First-principles data

formula  system  theory  remark  transition-state energy (relative to the separated reactants) [eV]  activation barrier (from the adsorbed state) [eV]
a-SiO<sub>2</sub> slab with 4.1 surface OH per nm²  reaction [C5H15N2Si]* + Ru(tmm)(CO)3 → [C5H15N2Si]Ru(tmm)(CO)2* + CO (Ru(tmm)(CO)3 = tricarbonyl(trimethylenemethane)ruthenium) at a full inhibitor layer of tris(dimethylamino)(methyl)silane (bound by SiMe(NMe2)3 + H* → SiC5H15N2* + C2H7N; 1.4 per nm²), less one molecule per cell,, supercell area of 1.45 nm²  optB88-vdW//r2SCAN+rVV10  not checked against measurements; an unconfirmed saddle; one patch of a glass that a learned potential made; the slab has a lower form  1.50  2.48